Calculated properties

bare tungsten(110), reaction Hf(NMe2)4 → C8H23HfN4* + H* (by C-H scission; Hf(NMe2)4 = tetrakis(dimethylamido)hafnium) at a full inhibitor layer of FC6H4NH2 (bound by FC6H4NH2 → C6H5NF* + ½ H2; 2.7 per nm²), cell footprint 1.48 nm²; r²SCAN+rVV10 (remark: other bonds change too); reacting C-H distance at the transition state 1.49 Å; reacting H-W distance at the transition state 3.15 Å; reacting C-W distance at the transition state 3.57 Å
bare TiN(100), reaction AlHMe2 → C2H6Al* + H* (by C-H scission, on the surface's metal atoms; AlHMe2 = hydridodimethylaluminium) at a full inhibitor layer of butanethiol (bound by BuSH → C4H9S* + ½ H2; 5.6 per nm²), 1.78 nm² cell; r²SCAN+rVV10 (remark: an unconfirmed saddle; other bonds change too; the inhibitors move aside, over an unknown barrier; the reference layer relaxed to a lower form); reacting C-H distance at the transition state 1.55 Å; reacting H-Ti distance at the transition state 1.92 Å; reacting C-Ti distance at the transition state 2.20 Å